Calculated properties

transition-state theory on ωB97M-V//r2SCAN+rVV10 predicts that the reaction [C4H7O2]* + HfCl4 → Cl* + [C4H7O2]HfCl3* at a full inhibitor layer of butanoic acid (bound by nPrCOOH + OH* → C4H7O2* + H2O; 5.0 per nm²) on amorphous HfO2 with 6.7 OH/nm² (supercell area 1.19 nm², p_gas = 10 Pa) (remark: not checked against measurements; a higher saddle may lie on the way; an unconfirmed saddle; one patch of a glass that a learned potential made; with estimated vibrations) has a log10[k(250 °C)/s⁻¹] for the adsorbed precursor state reacting of 6.7.